Simulation summary

At the r2SCAN+rVV10 level, the reaction Hf-O + H2O → Hf-OH + H-O of one molecule with one Hf-O bond in glassy HfO$_2$ (at one 2.48 Å bond picked as typical, with the attacked Hf bonded to 7 O, and the leaving O to 3 Hf at angles of 96° and 138° to the bond, at the transition state) (remark: a learned potential made the glass; other bonds change too) shows a net charge on the attacked Hf by Bader partitioning of 2.60 e, a q$_{Bader}$(leaving O) of -1.36 e, a Bader charge on the O atom of the molecule of -1.34 e and a Bader charge of the transferred hydrogen of 0.63 e. According to r2SCAN+rVV10, La,Ce-codoped t-HfO$_2$ (P42/nmc) with 12.5% La and 6.25% Ce on the cation sublattice and 3.12% of O sites vacant for charge compensation (stress-free, one quasi-random Hf26La4Ce2O62 cell) (remark: this method missed its lab check; the tetragonal cell is distorted, and is tetragonal only on average; the cell is held, and may deform if free) has an average low-frequency dielectric constant at constant strain of 36.4, a smallest principal value of ε$_r$^S (static) of 26.2, a median principal value of the static relative permittivity tensor, constant strain of 27.3 and a highest principal static k value at fixed strain of 55.8. At the ωB97M-V/C-PCM//B3LYP-D4 level, HF-induced Ga–O cleavage of Ga(OH)$_2$(H$_2$O)–OZn(OH)(H$_2$O)$_2$ in the aqueous phase (cluster representing an oxide of In, Ga, Zn or Sn, such as IGZO or ITO) (3 further explicit waters, etchant at 1 mol/L, a path on which the metal first binds the new group) (remark: this method missed its lab check; the metal has fewer neighbors than in many solids, so may react far more easily than its film; the metal may hold too few waters; ωB97M-V's barriers on metals are below measured ones; forms with a further bridge, which can be much lower, were left out) shows a Gibbs free energy barrier at 25 °C (largest rise from the reactants or any preceding minimum) of 24.9 kJ/mol and a lg(k/s⁻¹) per bond from Eyring theory at 25 °C and c(etchant) = 1 mol/L of 8.4. According to r2SCAN-D4//PBE0-D3(BJ), the gas-phase reaction Zr(MeCp)2Me(OMe) → Zr(MeCp)2HMe + HCHO (remark: not checked against measurements; the saddle lies below the separated products) has a one-step enthalpic barrier at 298 K of 231.3 kJ/mol. According to ωB97M-V//ωB97X-D3(BJ), gaseous CH2ICF2 (remark: not checked against measurements) has an ionization energy (adiabatic) of 7.67 eV. At the RPBE level, Mg at the Σ11 (113)[1-10] symmetric tilt grain boundary in fcc Cu (one solute atom per 0.85 nm²) (remark: only its sign in r2SCAN was checked against measurements) shows a Δ(2γ_int) per solute atom in the Rice-Wang model, solute at its most stable site on either fracture surface (negative = embrittling) of -0.26 eV. According to r2SCAN with HSE06 band edges, a ruthenium interstitial defect (Ru$_\text{i}$) in rhombohedral aluminium fluoride (in the growth that favours it most, with chemical potentials relative to the elements of 0 eV for Ru) (remark: a lower state may be missing; an unsure finite-size correction; the guest may have taken a host atom's site; not checked against measurements) has a defect formation energy of the +4 charge state for E$_F$ at the valence band edge of -7.97 eV and a defect formation energy of the +3 charge state for E$_F$ at the valence band edge of -7.10 eV. At the transition-state theory on rev-vdW-DF2//r2SCAN+rVV10 level, the reaction MoOF4 → MoOF3* + F* (opening one of the surface's Si-O bonds) on a-SiO$_2$ with a surface OH coverage of 4.1 per nm² (1.45 nm² cell, gas at 10 Pa) (remark: this method missed its lab check on sticking probabilities; one patch of a glass that a learned potential made; the product can fall back, so it assumes a further step that takes 1 s; the slab has a lower form; with estimated vibrations) shows a log10 of net reaction events per site per second at 150 °C, disregarding competing reactions of -0.4, a log10 of net reaction events per site per second at 250 °C, disregarding competing reactions of -2.4, a log10 of net reaction events per site per second at 350 °C, disregarding competing reactions of -4.3 and a log10 of net reaction events per site per second at 450 °C, disregarding competing reactions of -5.6. At the LAK level, V (vanadium) (space group #229) (remark: not checked against measurements) shows a ρλ at constant λ of 3.65 ×10⁻¹⁶ Ω m². According to DFT-r2SCAN, an O atom (bonded to 2 In, 1 Ga and 1 Zn; 3.11 Å from the defect) at an O vacancy holding two H (charge 0; as two H on metals; the missing O was bonded to 2 In, 1 Ga and 1 Zn; nearest metals Ga at 2.1 Å, In at 2.2 Å, Zn at 2.3 Å, In at 2.5 Å and Zn at 3.2 Å) in non-crystalline InGaZnO$_4$ (remark: not checked against measurements; a learned potential made the glass; with the core hole its sign may differ) has a ΔE$_B$(O 1s, initial state) with respect to the pristine-film O average of -0.17 eV and an initial-state O 1s core-level binding energy shift relative to the same atom in the defect-free structure of 0.18 eV. At the DFT-HSE06 level, a •Si≡O_3 centre near the Si(001)/SiO$_2$ interface (model 2) (2.6 Å into the amorphous SiO2 from interface 1, total charge 0, reaction: Si-H + NH3 → Si-NH2 + H2) (remark: one path at one site in one model; an end point may not be fully relaxed; more than one step, with one saddle converged; not checked against measurements) shows an energy of the transition state with respect to a lone neutral passivated site and a free NH$_3$ molecule of 2.21 eV. According to LC-ωPBE-D3(BJ)/SMD//B3LYP-D4, H$_3$O⁺-mediated Si–O bond hydrolysis in Si(OH)$_2$F–OSi(OH)$_3$ (SiO$_2$ cluster model) in aqueous solution (3 further explicit waters, etchant at 1 mol/L, associative path) (remark: this method missed its lab check; in ωB97M-V/SMD it lies below a neighboring minimum, so is no barrier from that side; probably too high, as the hydronium must stay beside the bond) has a Gibbs free energy of the second transition state (H transfer) relative to the separated reactants at 25 °C of 66.9 kJ/mol, a Gibbs free energy of TS3 (H transfer) relative to the separated reactants at 25 °C of 78.3 kJ/mol and a ΔG‡ of TS4 (Si–O bond scission) measured from the separated reactants at 25 °C of 77.7 kJ/mol. At the ωB97M-V//ωB97X-D3(BJ) level, the gas-phase dissociative electron attachment e⁻ + InCl2(NC4H8) → InCl2 + NC4H8⁻ (ligand: pyrrolidino) (remark: not checked against measurements) shows a minimum energy thermochemically required for the reaction at 0 K of 1.82 eV. At the r2SCAN+rVV10 level, wurtzite-type ZnO with beryllium substituted on 41.7% of the cation sites (stress-free, one quasi-random Zn28Be20O48 cell) shows an ECN(Zn) of 4.0, a mean interatomic distance from Zn to its bonded neighbors of 1.948 Å, an ECN(Be) of 3.9, a mean interatomic distance from Be to its bonded neighbors of 1.682 Å, an ECN(O) of 3.3 and a mean interatomic distance from O to its bonded neighbors of 1.781 Å. At the ωB97X-D3(BJ) level, a reaction intermediate of NbCl$_5$ + AlH(CH$_3$)$_2$ → NbHCl$_4$ + Al(CH$_3$)$_2$Cl (ligand exchange, gas phase) (singlet, with both the old and the new bonds) shows a r(Al–Cl) for the bond made in the reaction of 2.25 Å and a Mayer bond index of the Al-Cl bond that the reaction creates of 0.66. According to scalar-relativistic r2SCAN, the S–Xe pair (neutral atoms, isolated) (lowest electronic state found, spin-unrestricted) has a N$_α$ − N$_β$ at R = 2.2 Å of 0.00, a N$_α$ − N$_β$ at R = 2.4 Å of 0.00, a N$_α$ − N$_β$ at R = 2.6 Å of 2, a N$_α$ − N$_β$ at R = 2.8 Å of 2, a N$_α$ − N$_β$ at R = 3 Å of 2 and a N$_α$ − N$_β$ at R = 3.25 Å of 2. According to LAK on r2SCAN geometries, a Ga atom (neighbours O at 1.79, 1.83 and 1.86 Å; nearest metal Zn at 2.69 Å; 1.68 Å from the defect) with the most spin in its sphere at an O vacancy (charge +1; the missing O was bonded to 2 Ga and 1 Zn; nearest metals Ga at 1.7 Å, Ga at 1.9 Å, Zn at 2.6 Å, Zn at 2.8 Å and Ga at 3.3 Å) in amorphous Ga-Zn-O with Ga:Zn = 1:1 (remark: not checked against measurements; a learned potential made the glass; it may ionize in a larger cell; the isotropic part lacks core polarization; this form is never the stable one in HSE06) has an isotropic ⁶⁹Ga hyperfine interaction A$_{iso}$ of 1451 MHz, a smallest-magnitude ⁶⁹Ga A-tensor principal value of 1389 MHz, a ⁶⁹Ga hyperfine principal value (intermediate in magnitude) of 1392 MHz and a ⁶⁹Ga hyperfine principal value (largest in magnitude) of 1573 MHz. According to scalar-relativistic r2SCAN, a single gas-phase pair of neutral Br atoms (lowest electronic state found) has a relative energy E$_{rel}$ of the second-lowest vs. the lowest electronic configuration found at 0.3 Å of 0.86 eV, a relative energy E$_{rel}$ of the second-lowest vs. the lowest electronic configuration found at 0.35 Å of 0.86 eV, a relative energy E$_{rel}$ of the second-lowest vs. the lowest electronic configuration found at 0.4 Å of 0.18 eV, a relative energy E$_{rel}$ of the second-lowest vs. the lowest electronic configuration found at 0.5 Å of 0.89 eV, a relative energy E$_{rel}$ of the second-lowest vs. the lowest electronic configuration found at 0.6 Å of 0.85 eV and a relative energy E$_{rel}$ of the second-lowest vs. the lowest electronic configuration found at 0.7 Å of 0.64 eV. According to LAK on r2SCAN geometries, an O atom (bonded to 1 Ga and 3 Zn at 1.85 to 2.03 Å) in amorphous In-Ga-Zn oxide (In:Ga:Zn = 1:1:4) (defect-free, quenched sample 4) (remark: such values missed their lab check; a learned potential made the glass) has a ¹⁷O quadrupolar coupling constant C_Q of -3.18 MHz. At the ωB97M-V//ωB97X-D3(BJ) level, the gas-phase dissociative electron attachment e⁻ + ZrH(NHMe)3 → ZrH(NHMe)2⁻ + NHMe (remark: not checked against measurements) shows a minimum energy thermochemically required for the reaction at 0 K of 3.92 eV. At the DFT-HSE06 level, an arsenic dopant on a nitrogen site (As$_\text{N}$) in YAl$_3$N$_4$ (space group #8) (an ordered alloy, on the 2a site with 4 Al neighbours at a mean 2.02 Å) (remark: a lower state may be missing; a charge may not be stable; a further charge may be stable; the carriers may be the host's own) shows a maximum stable charge state of 4 e. At the DFT-r2SCAN level, MgO (magnesium oxide) (space group #225) (in tension along [110], other stresses relaxed) shows a true tensile stress at 15% strain of 30.3 GPa. At the r2SCAN-D4//PBE0-D3(BJ) level, gaseous RuOF4 (10 Pa in 100 Pa of N2) (remark: not checked against measurements) shows a log10 f$_{monomer}$ at equilibrium, formula-unit basis, 100 °C of 0.0, a log10 f$_{monomer}$ at equilibrium, formula-unit basis, 200 °C of 0.0, a log10 f$_{monomer}$ at equilibrium, formula-unit basis, 300 °C of 0.0 and a log10 f$_{monomer}$ at equilibrium, formula-unit basis, 400 °C of 0.0. At the PBE0-D3(BJ) level, gaseous Bi(hmds)3 (hmds: bis(trimethylsilyl)amido) shows a central-atom-to-ligand Bi-N distance of 2.183 Å, an IAO partial charge of the central Bi atom of 1.23 e and a Bader charge of the central Bi atom of 1.61 e.